* Ta3AlC [Cmcm], interstitial Be atom (Be_i): DFT (r2SCAN) E_bind (single Be interstitial) -2.65 eV, ΔV on adding one Be atom 11.1 Å^3, change in total magnetic moment of the cell on adding one Be atom 0.00 Bohr magnetons
* MnFe3Si4 [R3], interstitial Be atom (Be_i): DFT (r2SCAN) E_bind (single Be interstitial) -1.60 eV, ΔV on adding one Be atom 10.2 Å^3, change in total magnetic moment of the cell on adding one Be atom -1.79 Bohr magnetons
* Sc5SiS4 [I4/m], interstitial Be atom (Be_i): DFT (r2SCAN) E_bind (single Be interstitial) -2.79 eV, ΔV on adding one Be atom 7.8 Å^3, change in total magnetic moment of the cell on adding one Be atom 0.00 Bohr magnetons
* Pt3Ag2 [R-3m], interstitial Be: DFT (r2SCAN) E_bind (single Be interstitial) 0.72 eV, ΔV on adding one Be atom 11.8 Å^3, change in total magnetic moment of the cell on adding one Be atom 0.00 Bohr magnetons
* V4SiC2 [Cmcm], interstitial Be: DFT (r2SCAN) E_bind (single Be interstitial) -2.28 eV, ΔV on adding one Be atom 9.0 Å^3, change in total magnetic moment of the cell on adding one Be atom 0.00 Bohr magnetons
* Ni3Si [Pm-3m], interstitial Be: DFT (r2SCAN) (remark: with a doubt in its output) E_bind (single Be interstitial) -2.51 eV
* Zr4SiN2 [Cmcm], interstitial Be atom (Be_i): DFT (r2SCAN) E_bind (single Be interstitial) -3.16 eV, ΔV on adding one Be atom 9.7 Å^3, change in total magnetic moment of the cell on adding one Be atom 0.00 Bohr magnetons
* Ni7Si3 [C2/m], interstitial Be atom (Be_i): DFT (r2SCAN) (remark: with the framework broken) E_bind (single Be interstitial) -0.81 eV
* Sc2ZrN3 [Immm], interstitial Be atom (Be_i): DFT (r2SCAN) E_bind (single Be interstitial) -4.17 eV, ΔV on adding one Be atom 6.8 Å^3, change in total magnetic moment of the cell on adding one Be atom 0.00 Bohr magnetons
* wurtzite-derived manganese germanium nitride, interstitial Be atom (Be_i): DFT (r2SCAN) (remark: with the framework broken) E_bind (single Be interstitial) -1.97 eV
* NiGe2 (nickel digermanide) [Cmce], interstitial Be atom (Be_i): DFT (r2SCAN) (remark: with one Ni atom pushed out of its site, with the framework broken) E_bind (single Be interstitial) -1.64 eV
* YAl3N4 [Cm], interstitial Be atom (Be_i): DFT (r2SCAN) (remark: with the framework broken) E_bind (single Be interstitial) -2.24 eV
* Zr8C4O3 [C2/m], interstitial Be atom (Be_i): DFT (r2SCAN) E_bind (single Be interstitial) -0.93 eV, ΔV on adding one Be atom 6.6 Å^3, change in total magnetic moment of the cell on adding one Be atom 0.00 Bohr magnetons
* Hf3GaC [Cmcm], interstitial Be atom (Be_i): DFT (r2SCAN) E_bind (single Be interstitial) -2.12 eV, ΔV on adding one Be atom 8.9 Å^3, change in total magnetic moment of the cell on adding one Be atom 0.00 Bohr magnetons
* TiGeSi [C2/c], interstitial Be atom (Be_i): DFT (r2SCAN) E_bind (single Be interstitial) -1.04 eV, ΔV on adding one Be atom 10.3 Å^3, change in total magnetic moment of the cell on adding one Be atom 0.00 Bohr magnetons
* ordered Zr0.5Ti0.5N [R-3m], interstitial Be atom (Be_i): DFT (r2SCAN) E_bind (single Be interstitial) -3.22 eV, ΔV on adding one Be atom 8.5 Å^3, change in total magnetic moment of the cell on adding one Be atom 0.00 Bohr magnetons
* Y2PtGe [P2_1/m], interstitial Be atom (Be_i): DFT (r2SCAN) E_bind (single Be interstitial) -1.22 eV, ΔV on adding one Be atom 7.0 Å^3, change in total magnetic moment of the cell on adding one Be atom 0.00 Bohr magnetons
* Mg3Si2 [P4/mbm], interstitial Be atom (Be_i): DFT (r2SCAN) E_bind (single Be interstitial) -1.66 eV, ΔV on adding one Be atom 15.8 Å^3, change in total magnetic moment of the cell on adding one Be atom 0.00 Bohr magnetons